Computed values

amorphous SiO2 with 4.1 OH/nm², loss peak (mostly the O-H stretch of OH bonded to Si) in the infrared difference spectrum (after less before, reacting groups only, field normal to the surface, 20 cm-1 line width) of the step O-H* + O-MoCl4* → (O)2MoCl3* + HCl (earlier: MoCl5 binds at O-H and loses Cl as HCl), 1.5 nm² cell
functional: r2SCAN+rVV10
remark: not checked against measurements; one small patch, and a learned potential made the glass; the product may have lower forms
lost infrared intensity, normalised to one cell and quoted for a single line of matching height: 51 km/mol

Si(110) covered with hydrogen except at the reacting site, loss peak (mostly the symmetric C-H stretch of CH3 bonded to Si) in the infrared difference spectrum (after less before, reacting groups only, field normal to the surface, 20 cm-1 line width) of the step SiH2CH3* → SiH* + CH4(g) (at two bonded surface atoms (Si-SiH2CH3 and Si-H)), 1.3 nm² cell
functional: r2SCAN+rVV10
remark: not checked against measurements; this method's intensities are noisy on Si and Ge, and weak ones by twofold or more; the product may have lower forms
lost infrared intensity, normalised to one cell and quoted for a single line of matching height: 4.2 km/mol

hydroxylated (0001) surface of α-Al2O3 at a bridging OH coverage of 15.3 nm⁻², loss peak (mostly the bend of OH bonded to two Al and Hf) in the infrared difference spectrum (after less before, reacting groups only, field normal to the surface, 20 cm-1 line width) of the step O-HfCl3* + H2O → O-HfCl2(OH)* + HCl (earlier: HfCl4 binds at O-H and loses Cl as HCl), 1.4 nm² cell
functional: r2SCAN+rVV10
remark: not checked against measurements; the product may have lower forms
lost infrared intensity, normalised to one cell and quoted for a single line of matching height: 48 km/mol

β-phase Si3N4 (0001) surface with areal densities of 6.0 NH2/nm² and 6.0 NH/nm², loss peak (mostly the antisymmetric N-H stretch of weakly hydrogen-bonded NH2 bonded to Si) in the infrared difference spectrum (after less before, reacting groups only, field normal to the surface, 20 cm-1 line width) of the step N-H* + SiMe3Cl → N-SiMe2Cl* + CH4, 1.5 nm² cell
functional: r2SCAN+rVV10
remark: not checked against measurements; the product may have lower forms
lost infrared intensity, normalised to one cell and quoted for a single line of matching height: 5.8 km/mol